Calculated properties

[PBEsol] SiO₂(101) (α-cristobalite, 4.9 single silanols/nm²), band of the C-C stretch of CH bonded to two C and Hf (mixed with the bend of CH bonded to two C and Hf; C-C stretch of CH3 bonded to C; the highest in wavenumber of 3 such; 2 modes per cell) at the reacting site after the step O-H* + Hf(MeCp)2Me(OMe) → O-Hf(MeCp)2Me* + MeOH, 1.6 nm² cell (remark: the product may have lower forms): mean length of the stretching bonds = 1.421 Å